{"compound": "ZnTa2O6", "space_group": "P42/mnm", "method": "DFT (PBEsol)", "min. optical phonon freq. at Γ (imag. as negative) [cm-1]": 39.75, "one-third of the trace of the high-frequency dielectric tensor": 5.694, "strong-absorption edge at α = 10 × 10⁴ cm⁻¹ [eV]": 3.463, "reflectance at 589 nm [%]": 19.54, "RI at 589 nm": 2.585, "extinction coefficient κ (λ = 589 nm)": 0.000}
{"compound": "Mn2IrRh2PtAl2", "space_group": "P-4m2", "method": "DFT (PBEsol)", "min. optical phonon freq. at Γ (imag. as negative) [cm-1]": 100.8}
{"compound": "CrRh6Ag", "space_group": "P4/mmm", "method": "SevenNet-l3i5 (machine-learned potential)", "min. optical phonon freq. at Γ (imag. as negative) [cm-1]": 98.29}
{"compound": "Lu6O3N2", "space_group": "C2/m", "method": "SevenNet-l3i5 (machine-learned potential)", "min. optical phonon freq. at Γ (imag. as negative) [cm-1]": 85.49}
{"compound": "MgNi2Al", "space_group": "P63/mmc", "method": "MACE-MPA-0 (machine-learned potential)", "min. optical phonon freq. at Γ (imag. as negative) [cm-1]": 98.67}
{"compound": "Pd8Cu", "space_group": "I4/mmm", "method": "MACE-MPA-0 (machine-learned potential)", "min. optical phonon freq. at Γ (imag. as negative) [cm-1]": 99.94}
{"compound": "PtPdAgGa", "space_group": "P4mm", "method": "HSE06 hybrid DFT", "min. optical phonon freq. at Γ (imag. as negative) [cm-1]": 79.20}
{"compound": "Ag6ZnGa", "space_group": "P-6m2", "method": "PET-OMAD-S (machine-learned potential)", "min. optical phonon freq. at Γ (imag. as negative) [cm-1]": 45.71}